Simulation summary

Within r2SCAN, of the electrons alone, at long wavelengths, orthorhombic Ba2Sc2O5 in Pbam is found to have an index of refraction (n) of 2.030 and a double refraction of 0.023. Within r2SCAN, of the electrons alone, at long wavelengths, monoclinic lead metavanadate in C2/m is found to have an index of refraction (n) of 2.207 and a double refraction of 0.213. KMg4BiAs2 in P4/mmm was studied in r2SCAN, of the electrons alone, where its index of refraction (n) equals 2.716 and its double refraction equals 0.368. In experiments on BaSO4 (barytes, Pnma), the size of the birefringence is 0.012 (at 589 nm, gamma minus alpha). In experiments on BaSO4 (rhombic, Pnma), the refractive index is 1.64 (anisotropic). Within r2SCAN, of the electrons alone, at long wavelengths, tetragonal barium sulfate in I4_1/amd is found to have an index of refraction (n) of 1.669 and a double refraction of 0.019. hexagonal Bi4Si9O24 in P-6 was studied in r2SCAN, of the electrons alone, at long wavelengths, where its index of refraction (n) equals 1.756 and its double refraction equals 0.058. Within r2SCAN, of the electrons alone, at long wavelengths, cubic TlAgTe in F-43m is found to have an index of refraction (n) of 4.361 and a double refraction of 0.000. rhombohedral sodium yttrium sulfide in R-3m was studied in r2SCAN, of the electrons alone, at long wavelengths, where its index of refraction (n) equals 2.177 and its double refraction equals 0.255. As measured, NaVO3 (β, metamunirite, Pnma) has a refractive index of 1.78 (at 589 nm, least principal value). Within r2SCAN, of the electrons alone, at long wavelengths, rhombohedral sodium metavanadate in R-3 is found to have an index of refraction (n) of 2.101 and a double refraction of 0.584. Experiment gives NaAlSi3O8 (albite, P-1) a refractive index of 1.529 (average) and a size of the birefringence of 0.008 (single crystal, at 589 nm, maximum birefringence). Within r2SCAN, of the electrons alone, at long wavelengths, monoclinic NaAlSi3O8 in Pc is found to have an index of refraction (n) of 1.520 and a double refraction of 0.008. trigonal LiScMo2O8 in P-3m1 was studied in r2SCAN, of the electrons alone, at long wavelengths, where its index of refraction (n) equals 1.894 and its double refraction equals 0.127. Within r2SCAN, of the electrons alone, tetragonal aluminum thiophosphate in P-42c is found to have an index of refraction (n) of 1.957 and a double refraction of 0.060. Within r2SCAN, of the electrons alone, at long wavelengths, orthorhombic cesium aluminate in Immm is found to have an index of refraction (n) of 1.603 and a double refraction of 0.024.